| Compound | Space group | Case | Functional | Calculated energy band gap [eV] |
|---|---|---|---|---|
| PtCuAl4 | C2/m | - | HSEsol | 0.00 |
| double perovskite NbHoBa₂O₆(110) slab | - | 8.9 Å film | PBEsol | 0.00 |